Computed values

compound	space group	case	method	total magnetic moment per atom [μ_B/atom]
RuFeIr₄	Pmmm, orthorhombic	-	optB88-vdW	0.33
UZnGa	P6₃/mmc, hexagonal	-	PBEsol+D3(BJ)-ATM	0.73
HoIn₂O₄Cl	P4/mmm, tetragonal	-	GGA-PBEsol	0.52
TiMn₂Se₆	P3̄m1, trigonal	external pressure of 4 GPa	r²SCAN	0.67